Simulation summary

According to PBEsol on HSE06 geometries, an iron-on-silicon substitution in sinoite (disilicon dinitride oxide) (charge +1, spin 3/2, about C1 symmetry, nucleus: Fe with 1 O at 1.74 Å and 3 N at 1.79 to 1.80 Å, part of the defect and with the most spin) (remark: the ground state is unsure) has a Voronoi spin population of the atom of 2.233 electrons.
At the rev-vdW-DF2 level, Co(iPr-dad)2 adsorbed on Si-terminated CoSi2(111) (iPr-dad: 1,4-diisopropyl-1,4-diazabutadiene) shows a ZPE change on adsorption of 0.06 eV, a total net Bader charge summed over the adsorbate atoms of 0.33 e, a ΔΦ_ads at an area of 1.49 nm² per adsorbate of -1.54 eV and a highest harmonic wavenumber of the adsorbate of 3106 cm⁻¹.